Calculated properties

HSE06 run on chalcopyrite BeGeP2 finished: lattice thermal conductivity (LTC) along the highest-LTC direction, HSE06-BTE, 300 K = 72.91 W/m-K
HSE06 run on MoCaN3 (C2/m) finished: lattice thermal conductivity (LTC) along the highest-LTC direction, HSE06-BTE, 300 K = 9.60 W/m-K
HSE06 run on NiZn2SeO6 (R3), temperature: 300 (remark: without scattering by spins) finished: lattice thermal conductivity (LTC) along the highest-LTC direction, HSE06-BTE, 300 K = 5.52 W/m-K, Tr(κL)/3 of the isotope-pure crystal at room temperature from the phonon Boltzmann equation with HSE06 = 4.92 W/m-K, lattice thermal conductivity along the a axis at room temperature from the Boltzmann transport equation with HSE06 = 5.52 W/m-K, BTE-calculated LTC along the b axis at room temperature using HSE06 = 5.52 W/m-K, c-axis κl at room temperature obtained by solving the BTE at the HSE06 level = 3.57 W/m-K
HSE06 run on BeMgGe2As4 (I-4), temperature: 300 finished: lattice thermal conductivity (LTC) along the highest-LTC direction, HSE06-BTE, 300 K = 25.89 W/m-K, Tr(κL)/3 of the isotope-pure crystal at room temperature from the phonon Boltzmann equation with HSE06 = 26.24 W/m-K, τ_4ph⁻¹/τ_tot⁻¹ for heat-carrying phonons at room temperature (HSE06, Boltzmann equation) = 8.4 %, phonon mean free path at 50% cumulative lattice thermal conductivity at room temperature (BTE, HSE06) = 433.4 nm, lattice thermal conductivity along the a axis at room temperature from the Boltzmann transport equation with HSE06 = 25.89 W/m-K, BTE-calculated LTC along the b axis at room temperature using HSE06 = 25.89 W/m-K
HSE06 run on Ni2MgF6 (P4_2/mnm), temperature: 300 (remark: without scattering by spins) finished: lattice thermal conductivity (LTC) along the highest-LTC direction, HSE06-BTE, 300 K = 15.61 W/m-K, Tr(κL)/3 of the isotope-pure crystal at room temperature from the phonon Boltzmann equation with HSE06 = 13.05 W/m-K, lattice thermal conductivity along the a axis at room temperature from the Boltzmann transport equation with HSE06 = 11.47 W/m-K, BTE-calculated LTC along the b axis at room temperature using HSE06 = 11.47 W/m-K, c-axis κl at room temperature obtained by solving the BTE at the HSE06 level = 15.61 W/m-K
HSE06 run on CaGeB2O6 (R-3) finished: lattice thermal conductivity (LTC) along the highest-LTC direction, HSE06-BTE, 300 K = 15.04 W/m-K
HSE06 run on NaMnCl3 (R-3), temperature: 300 (remark: without scattering by spins) finished: lattice thermal conductivity (LTC) along the highest-LTC direction, HSE06-BTE, 300 K = 1.24 W/m-K, Tr(κL)/3 of the isotope-pure crystal at room temperature from the phonon Boltzmann equation with HSE06 = 1.13 W/m-K, lattice thermal conductivity along the a axis at room temperature from the Boltzmann transport equation with HSE06 = 1.24 W/m-K, BTE-calculated LTC along the b axis at room temperature using HSE06 = 1.24 W/m-K, c-axis κl at room temperature obtained by solving the BTE at the HSE06 level = 0.91 W/m-K
HSE06 run on chalcopyrite silver aluminium selenide finished: lattice thermal conductivity (LTC) along the highest-LTC direction, HSE06-BTE, 300 K = 1.23 W/m-K
HSE06 run on RbSbTeO6 (Imma) finished: lattice thermal conductivity (LTC) along the highest-LTC direction, HSE06-BTE, 300 K = 4.07 W/m-K
HSE06 run on zinc-blende indium antimonide, temperature: 300 finished: lattice thermal conductivity (LTC) along the highest-LTC direction, HSE06-BTE, 300 K = 17.11 W/m-K, Tr(κL)/3 of the isotope-pure crystal at room temperature from the phonon Boltzmann equation with HSE06 = 17.23 W/m-K, τ_4ph⁻¹/τ_tot⁻¹ for heat-carrying phonons at room temperature (HSE06, Boltzmann equation) = 18.8 %, phonon mean free path at 50% cumulative lattice thermal conductivity at room temperature (BTE, HSE06) = 278.4 nm, lattice thermal conductivity along the a axis at room temperature from the Boltzmann transport equation with HSE06 = 17.11 W/m-K, BTE-calculated LTC along the b axis at room temperature using HSE06 = 17.11 W/m-K [lab value: thermal conductivity = 0.17 W/(cm K) (cubic, 300 K)]
HSE06 run on Th2S3-type titanium(III) oxide (Pnma) finished: lattice thermal conductivity (LTC) along the highest-LTC direction, HSE06-BTE, 300 K = 28.05 W/m-K
HSE06 run on MgZnSe2 (Pmn21), temperature: 300 finished: lattice thermal conductivity (LTC) along the highest-LTC direction, HSE06-BTE, 300 K = 14.01 W/m-K, Tr(κL)/3 of the isotope-pure crystal at room temperature from the phonon Boltzmann equation with HSE06 = 13.65 W/m-K, τ_4ph⁻¹/τ_tot⁻¹ for heat-carrying phonons at room temperature (HSE06, Boltzmann equation) = 14.0 %, phonon mean free path at 50% cumulative lattice thermal conductivity at room temperature (BTE, HSE06) = 103.8 nm, lattice thermal conductivity along the a axis at room temperature from the Boltzmann transport equation with HSE06 = 14.01 W/m-K, BTE-calculated LTC along the b axis at room temperature using HSE06 = 12.40 W/m-K
HSE06 run on alpha-zinc orthophosphate (C2/c), temperature: 300 finished: lattice thermal conductivity (LTC) along the highest-LTC direction, HSE06-BTE, 300 K = 3.80 W/m-K, Tr(κL)/3 of the isotope-pure crystal at room temperature from the phonon Boltzmann equation with HSE06 = 3.38 W/m-K, τ_4ph⁻¹/τ_tot⁻¹ for heat-carrying phonons at room temperature (HSE06, Boltzmann equation) = 26.5 %, phonon mean free path at 50% cumulative lattice thermal conductivity at room temperature (BTE, HSE06) = 42.3 nm, lattice thermal conductivity along the a axis at room temperature from the Boltzmann transport equation with HSE06 = 3.74 W/m-K, BTE-calculated LTC along the b axis at room temperature using HSE06 = 3.70 W/m-K
HSE06 run on Na3BP2 (P2_1/c) finished: lattice thermal conductivity (LTC) along the highest-LTC direction, HSE06-BTE, 300 K = 1.12 W/m-K
HSE06 run on BeCd2Te3 (Cmc2_1), temperature: 300 finished: lattice thermal conductivity (LTC) along the highest-LTC direction, HSE06-BTE, 300 K = 5.32 W/m-K, Tr(κL)/3 of the isotope-pure crystal at room temperature from the phonon Boltzmann equation with HSE06 = 5.12 W/m-K, τ_4ph⁻¹/τ_tot⁻¹ for heat-carrying phonons at room temperature (HSE06, Boltzmann equation) = 15.6 %, phonon mean free path at 50% cumulative lattice thermal conductivity at room temperature (BTE, HSE06) = 193.5 nm, lattice thermal conductivity along the a axis at room temperature from the Boltzmann transport equation with HSE06 = 4.76 W/m-K, BTE-calculated LTC along the b axis at room temperature using HSE06 = 5.02 W/m-K
HSE06 run on MgZnO2 (P3m1), temperature: 300 finished: lattice thermal conductivity (LTC) along the highest-LTC direction, HSE06-BTE, 300 K = 55.28 W/m-K, Tr(κL)/3 of the isotope-pure crystal at room temperature from the phonon Boltzmann equation with HSE06 = 54.01 W/m-K, τ_4ph⁻¹/τ_tot⁻¹ for heat-carrying phonons at room temperature (HSE06, Boltzmann equation) = 5.9 %, phonon mean free path at 50% cumulative lattice thermal conductivity at room temperature (BTE, HSE06) = 98.7 nm, lattice thermal conductivity along the a axis at room temperature from the Boltzmann transport equation with HSE06 = 55.28 W/m-K, BTE-calculated LTC along the b axis at room temperature using HSE06 = 55.28 W/m-K
HSE06 run on V2ZrCaO8 (I-4m2) finished: lattice thermal conductivity (LTC) along the highest-LTC direction, HSE06-BTE, 300 K = 6.46 W/m-K, κL enhancement of the isotopically pure crystal over natural abundance at room temperature in HSE06 = 0.32 %
HSE06 run on BiErO3 (Pnma), temperature: 300 finished: lattice thermal conductivity (LTC) along the highest-LTC direction, HSE06-BTE, 300 K = 5.27 W/m-K, Tr(κL)/3 of the isotope-pure crystal at room temperature from the phonon Boltzmann equation with HSE06 = 4.91 W/m-K, τ_4ph⁻¹/τ_tot⁻¹ for heat-carrying phonons at room temperature (HSE06, Boltzmann equation) = 9.1 %, phonon mean free path at 50% cumulative lattice thermal conductivity at room temperature (BTE, HSE06) = 21.6 nm, lattice thermal conductivity along the a axis at room temperature from the Boltzmann transport equation with HSE06 = 4.74 W/m-K, BTE-calculated LTC along the b axis at room temperature using HSE06 = 4.62 W/m-K
HSE06 run on ordered CdTe0.25Se0.75 (R3m), temperature: 300 finished: lattice thermal conductivity (LTC) along the highest-LTC direction, HSE06-BTE, 300 K = 5.73 W/m-K, Tr(κL)/3 of the isotope-pure crystal at room temperature from the phonon Boltzmann equation with HSE06 = 5.53 W/m-K, τ_4ph⁻¹/τ_tot⁻¹ for heat-carrying phonons at room temperature (HSE06, Boltzmann equation) = 26.0 %, phonon mean free path at 50% cumulative lattice thermal conductivity at room temperature (BTE, HSE06) = 179.8 nm, lattice thermal conductivity along the a axis at room temperature from the Boltzmann transport equation with HSE06 = 5.73 W/m-K, BTE-calculated LTC along the b axis at room temperature using HSE06 = 5.73 W/m-K
HSE06 run on Sr3(BO3)As (P63/mmc) finished: lattice thermal conductivity (LTC) along the highest-LTC direction, HSE06-BTE, 300 K = 2.62 W/m-K
HSE06 run on ordered SrSe0.25S0.75 (C2/m) finished: lattice thermal conductivity (LTC) along the highest-LTC direction, HSE06-BTE, 300 K = 6.35 W/m-K
HSE06 run on ZrSi2O6 (C2/c), temperature: 300 finished: lattice thermal conductivity (LTC) along the highest-LTC direction, HSE06-BTE, 300 K = 4.19 W/m-K, Tr(κL)/3 of the isotope-pure crystal at room temperature from the phonon Boltzmann equation with HSE06 = 3.32 W/m-K, τ_4ph⁻¹/τ_tot⁻¹ for heat-carrying phonons at room temperature (HSE06, Boltzmann equation) = 22.8 %, phonon mean free path at 50% cumulative lattice thermal conductivity at room temperature (BTE, HSE06) = 35.9 nm, lattice thermal conductivity along the a axis at room temperature from the Boltzmann transport equation with HSE06 = 2.54 W/m-K, BTE-calculated LTC along the b axis at room temperature using HSE06 = 4.19 W/m-K
HSE06 run on Ga10ZnO16 (R3m) finished: lattice thermal conductivity (LTC) along the highest-LTC direction, HSE06-BTE, 300 K = 12.91 W/m-K, κL enhancement of the isotopically pure crystal over natural abundance at room temperature in HSE06 = 0.87 %
HSE06 run on NdCuO2 (R-3m), temperature: 300 finished: lattice thermal conductivity (LTC) along the highest-LTC direction, HSE06-BTE, 300 K = 21.28 W/m-K, Tr(κL)/3 of the isotope-pure crystal at room temperature from the phonon Boltzmann equation with HSE06 = 18.88 W/m-K, τ_4ph⁻¹/τ_tot⁻¹ for heat-carrying phonons at room temperature (HSE06, Boltzmann equation) = 11.9 %, phonon mean free path at 50% cumulative lattice thermal conductivity at room temperature (BTE, HSE06) = 169.4 nm, lattice thermal conductivity along the a axis at room temperature from the Boltzmann transport equation with HSE06 = 16.97 W/m-K, BTE-calculated LTC along the b axis at room temperature using HSE06 = 16.97 W/m-K